r2SCAN meta-GGA gives HgCdSTe [R3m, no. 160] ((10-10)-plane biaxial strain: -1.2%) an εzz (z normal to the (10-10) plane) of 1.365 %.

BEEF-vdW predicts that Mg6La4CuAg [Fmm2] has a mean atomic volume of 27 Å3/atom.

PET-OMAD-S (machine-learned potential) gives cubic perovskite caesium cadmium chloride a bulk modulus of 33 GPa.

r²SCANh gives TaNa3S2Se2 [Fmm2, no. 42] a computed direct gap Eg,dir of 2.794 eV.

MS-B86bl gives Ga3Cu2Sc [P6/mmm, no. 191] a mean atomic volume of 16 Å3/atom.

DFT-LDA predicts that RbCsTeF6 [P3, no. 143] ((0001)-plane biaxial strain: -0.5%) has a mean atomic volume of 17 Å3/atom.

DFT (PBEsol) predicts that TiCuAl3 [I4mm] (remark: without LO-TO splitting) has a maximum zone-center phonon frequency (no LO-TO splitting) of 314 1/cm.

HSE06 hybrid DFT predicts that Mg2SiO4 (magnesium orthosilicate) [P-3m1, no. 164] (+3% equibiaxial strain in (0001), other strain components zero) has a computed direct gap Eg,dir of 6.248 eV. Experiment gives unstrained Mg2SiO4 (forsterite, Pnma) a band gap of 8.7 eV (300 K, normal-incidence specular reflectance).

PBEsol0 predicts that Ge5Si3 [Pm, no. 6] has a computed bandgap of 1.4 eV.

MACE-MPA-0 (machine-learned potential) gives In3Al2P2As3 [R3m] a Voigt–Reuss–Hill shear modulus of 27.46 GPa, an E_Hill of 72.37 GPa, a single-crystal elastic constant C11 of 111.2 GPa, a single-crystal elastic constant C12 of 47.55 GPa, a single-crystal elastic constant C13 of 38.59 GPa and a single-crystal elastic constant C33 of 123.2 GPa.

PET-OMat-S (machine-learned potential) predicts that Zn6NbTi [P4/mmm, no. 123] (remark: without LO-TO splitting) has a maximum zone-center phonon frequency (no LO-TO splitting) of 252 1/cm.

PET-OMat-S+D3(BJ) (machine-learned potential) predicts that GaAsSe4 [P-42c, no. 112] has a bulk modulus of 18 GPa.